Simulation summary

Compound  Symmetry  Case  Method  Remark  Result
AlTlH$_{4}$  No. 123  -  PBE  without LO-TO splitting  highest optical phonon frequency at Γ 1658 cm-1
Al$_{5}$YN$_{6}$  No. 155  -  LDA  -  atomic volume 10.7 Å3/atom
orthorhombic barium indate  -  -  PBEsol+D3(BJ)  -  ΔH$_{f}$ -2.30 eV atom⁻¹
BiNbNa$_{2}$O$_{6}$  No. 146  -  PBEsol  doubtful  electron band mass 0.59 m_0
Ru$_{2}$MoTi  No. 123  -  MACE-MPA-0 (machine-learned potential)  -  atomic volume 14.5 Å3/atom
Ge4STeSe2  #6  -1.5% (001) biaxial strain  PBE  -  electron band mass 0.26 m_0
WTaC$_{2}$  No. 166  uniaxially strained by -1.2% along [1-100]  rev-vdW-DF2  doubtful: the k-mesh, or the interpolation on it, may be too coarse  density of states N(E) averaged over approximately E$_{F}$ ± 0.2 eV 0.374 states/eV per atom
L12 Cu$_{3}$Au  No. 221  -  rSCAN  -  density of states N(E) averaged over approximately E$_{F}$ ± 0.2 eV 0.272 states/eV per atom
Ti3Se2O4  C2  -  MACE-MPA-0 (machine-learned potential)  -  atomic volume 25.2 Å3/atom
BiSbI$_{6}$  -  isolated sheet, +1.6% in-plane biaxial strain  r2SCAN  -  energy relative to the unstrained structure 1.739 meV atom⁻¹; mean in-plane stress (σ$_{xx}$ + σ$_{yy}$)/2 (negative in compression) 0.261 N/m
V$_{2}$TiLiO$_{6}$  No. 8  -  PBEsol  -  atomic volume 10.3 Å3/atom
SnGe$_{5}$Si$_{2}$  No. 156  ordered, space group P3m1, 20% unlike pairs  r2SCAN  -  density of states N(E) averaged over approximately E$_{F}$ ± 0.4 eV 0.070 states/eV per atom